Simulation summary

According to binary-encounter-Bethe (BEB) theory on Hartree-Fock orbitals with an ωB97M-V threshold, gaseous AlHMeCl (name: chlorohydrido(methyl)aluminium) (remark: not checked against measurements) has a total electron-impact ionization cross section at 100 eV of 8.93 Å², a total electron-impact ionization cross section at 200 eV of 6.80 Å², a total electron-impact ionization cross section at 500 eV of 3.85 Å² and a total electron-impact ionization cross section at 1000 eV of 2.30 Å².

According to r²SCAN+rVV10, the reaction N-[C3H7Cl2Si]* + Ru(EtCp)2 → N-Ru(EtCp)* + [C3H7Cl2Si]EtCp (Ru(EtCp)2 = bis(ethylcyclopentadienyl)ruthenium) at a full inhibitor layer of trichloro(propyl)silane (bound by Si(nPr)Cl3 + H* → SiC3H7Cl2* + HCl; 2.6 per nm²), less one molecule per cell, on a-Si₃N₄ slab terminated by NH₂ (4.3 nm⁻²) and NH (4.3 nm⁻²) (1.16 nm² cell) (remark: not checked against measurements; a spectator ligand has slipped on or left its metal; from a constrained structure, not a true saddle; its edge-sharing tetrahedra may be unusually reactive; one patch of a glass that a learned potential made; the slab has a lower form) has a ΔE_TS (vs. separated reactants) of 3.04 eV and a surface reaction barrier starting from the adsorbed state of 3.79 eV.

At the scalar-relativistic ωB97M-V level, a two-atom system of uncharged S and Cr in free space (lowest electronic state found, relative to the separate atoms) (remark: not checked against measurements) shows an interaction potential at an internuclear distance of 1.1 Å of 40.67 eV, an interaction potential at an internuclear distance of 1.2 Å of 25.48 eV, an interaction potential at an internuclear distance of 1.3 Å of 15.10 eV, an interaction potential at an internuclear distance of 1.4 Å of 8.299 eV, an interaction potential at an internuclear distance of 1.5 Å of 3.856 eV and an interaction potential at an internuclear distance of 1.6 Å of 1.039 eV.

According to ωB97M-V/SMD//B3LYP-D4, the third transition state in the aqueous cleavage of the Ge-O bond of GeCl(OH)2-OGeH3 (a cluster model of GeO2) by H3PO4 (3 further explicit waters, etchant at 1 mol/L, associative path; at this point: Ge-O breaks) has a WBI of the Ge–O bond to the leaving group of 0.06, an IAO charge on the central Ge atom of 1.62 e and an IAO charge q(O) of the leaving atom of -0.83 e.

According to r2SCAN, C at an interstitial site in Si (in the lowest form on its migration path) (remark: this method missed its lab check) has a lowest eigenvalue of the elastic dipole tensor in charge state 0 (positive for lattice expansion) of -5.0 eV, a P_2 (q = 0), elastic dipole tensor eigenvalue with P_1 ≤ P_2 ≤ P_3 (positive for expansion) of 4.2 eV and a maximum eigenvalue of the elastic dipole tensor P_ij for q = 0 (positive = expansive) of 15.1 eV.

At the r²SCAN+SOC + Boltzmann transport with a constant mean free path level, Al₁₃Ba₇ in P3̄m1 (r2SCAN structure) (remark: the same calculation in r2SCAN missed its lab check; so anisotropic that a polycrystal's value can lie far from the mean) shows an apparent carrier conc. n_Hall at 295 K (from magnitude of avg. R_H) of 1.05 ×10²² cm⁻³ and a μ_Hall/ℓ (T = 295 K, MFP ℓ in nm) of 1.82 cm²/(V s).

At the B2GP-PLYP-D3(BJ)//ωB97X-D3(BJ) level, the gas-phase dissociative electron attachment e⁻ + SnHMe2 → SnHMe⁻ + CH3 (remark: not checked against measurements) shows a thermochemical threshold E_th(0 K) of 0.75 eV.

At the transition-state theory on rev-vdW-DF2//r²SCAN+rVV10 level, the reaction [C2H3O2]* + WCl5 → Cl* + [C2H3O2]WCl4* at a full inhibitor layer of acetic acid (bound by AcOH → C2H3O2* + ½ H2; 7.4 per nm²) on pristine W(110) (1.48 nm² cell, gas at 10 Pa) (remark: not checked against measurements; from a constrained structure, not a true saddle; the adsorbed precursor is ionized, so this holds only at about one per cell; with estimated vibrations) shows an Arrhenius activation energy at 400 °C, relative to the adsorbed state of 4.33 eV and a log10 of the surface reaction rate constant relative to the adsorbed state, k in s⁻¹, T = 400 °C of -19.8.

According to HISS, an O vacancy holding two H in amorphous InGaZnO₄ (cooled at 3 K/ps) (mean over sites) (remark: a learned potential made the glass; not checked against measurements; in r2SCAN it would probably ionise first at some sites) has a lowest E_m for one H jump from metal to metal, charge 0 of 0.90 eV, a metal-to-oxygen transfer barrier for one of two metal-bound H (lowest single hop, giving M–H and OH, charge state 0) of 1.55 eV and a H₂ formation barrier from two metal-bound H (lowest single hop, charge state 0) of 1.45 eV.

At the r²SCAN-D4//ωB97X-D3(BJ) level, the AsH₃⁺ + Ga + 2e⁻ fragmentation channel of gas-phase Ga(AsH₃) under electron ionization (remark: not checked against measurements) shows a thermochemical threshold E_th(0 K) of 9.99 eV.

According to DD-RSH-CAM, Si on the Pb site in O₆Pb₂TiZr in R3m (on the 3a site with 9 O neighbours at a mean 2.77 Å) has a d_NN(Si–O) at q = +2 of 1.60 Å, an off-center displacement of Si (charge state +2) of 1.14 Å, a d_NN(Si–O) at q = 0 of 1.75 Å and an off-center displacement of Si (charge state 0) of 0.71 Å.

According to r²SCAN+rVV10, the reaction OH* + Hacac → acac* + H2O (Hacac = acetylacetone (enol)) on amorphous TiO₂ film surface with an areal OH density of 4.1/nm² (1.46 nm² cell) (remark: not checked against measurements; one patch of a glass that a learned potential made) has an E(adsorbed products) − E(separated reactants) of -1.36 eV, a ΔE, separated reactants → separated products of -0.07 eV, a reaction energy between isolated reactants and isolated products, surface annealed of -0.50 eV and a gaseous product desorption energy of 1.30 eV.

At the scalar-relativistic ωB97M-V level, an isolated pair of neutral Cr and Mn atoms (lowest electronic state found, classical scattering by the repulsive part of the potential, by centre-of-mass energy) (remark: not checked against measurements) shows a momentum-transfer cross section at 100 eV of 2.77 Å², a momentum-transfer cross section at 300 eV of 1.76 Å², a momentum-transfer cross section at 1000 eV of 0.988 Å² and a momentum-transfer cross section at 3000 eV of 0.510 Å².

According to HSE06 ΔSCF on r²SCAN+rVV10 geometries, a Si atom (in C7H20NSi, which has no bond to the surface; bonded to 3 C and N) of reacted SiMe3(NEt2) (turned into C7H20NSi (with H from the slab, with no bond to the surface)) on am-SiO₂ with a surface OH concentration of 4.1 per nm² (coverage 0.69 per nm²) (remark: not checked against measurements; one small patch, and a learned potential made the glass; the surface is metastable, as it has a lower form; other products may be lower) has a core-level Si 2p3/2 binding-energy shift (relative to Si bonded to N and 3 C in gaseous SiMe3(NEt2)) of 1.08 eV.

According to PBEsol, tetragonal (P42/nmc) HfO2 with Si on 6.25% of the cation sites (clamped to the polar phase's (001) plane at -1% biaxial strain, in its own lowest orientation, one quasi-random Hf30Si2O64 cell) (remark: not checked against measurements; the tetragonal cell is distorted, and is tetragonal only on average) has a smallest of the three pseudocubic lattice parameters of 4.938 Å, a middle pseudocubic lattice parameter of 5.070 Å and a longest pseudocubic lattice parameter of 5.212 Å.

At the harmonic transition-state theory on RPBE//rev-vdW-DF2 level, the reaction cyclo[CH(CH(CH3)2)CH2CH2CH(CH3)CH2CH2]* → cyclo[C(CH(CH3)2)CH2CH2CH(CH3)CH2CH2]* + H* on Ru(0001) (remark: the reactant is unbound in this method, so this means little) shows a log10 k_fwd (s⁻¹) at 200 °C of -1.3, a log10 k_fwd (s⁻¹) at 300 °C of 1.2 and a log10 k_fwd (s⁻¹) at 400 °C of 2.9.